- InGaSSe, sheet, +2.4% in-plane uniaxial strain perpendicular to the shortest lattice vector: r²SCAN electron affinity 4.7 eV
- barium bismuth telluride (BaBi2Te4), sheet: PBEsol+SOC electron affinity 5.0 eV
- PbCl2 (plumbous chloride), sheet, +1% uniaxial strain along the shortest lattice vector, other dimensions fixed: HSE electron affinity 3.9 eV
- MoS2 (moly disulfide), sheet, +1.5% in-plane uniaxial strain perpendicular to the shortest lattice vector: SCAN electron affinity 4.5 eV
- SnSSe, sheet, -1.5% uniaxial strain in its plane, at right angles to a shortest lattice vector: HSE06@PBE (remark: doubtful) electron affinity 5.3 eV
- SnS2, sheet: PBEsol+D3 electron affinity 5.2 eV
- PbO (plumbous oxide), sheet, uniaxial strain of +2% parallel to the shortest primitive vector: PBE+D3(BJ) electron affinity 2.1 eV
- Mg2GeBr6, sheet: GGA-PBEsol electron affinity 3.3 eV
- tin zinc selenide (SnZnSe2), sheet: HSE06@PBE (remark: doubtful) electron affinity 3.6 eV
- GaTe, sheet, on the lattice of GaSe: r²SCAN electron affinity 3.5 eV
- SnBrI, sheet: GGA-PBE (remark: doubtful) electron affinity 4.2 eV
- ZrPtS4, sheet, +1% uniaxial strain in its plane, at right angles to a shortest lattice vector: GGA-PBEsol electron affinity 5.2 eV
- WSeTe, sheet: HSE (remark: doubtful) electron affinity 3.8 eV
- GeO (germanous oxide), sheet: GGA-PBEsol electron affinity 3.5 eV
- ordered InSe0.5S0.5, sheet: GGA-PBE (remark: doubtful) electron affinity 4.5 eV
- BiSbTe3, sheet, in-plane εxx = εyy = +1.5%: HSE06@PBE (remark: doubtful) electron affinity 4.2 eV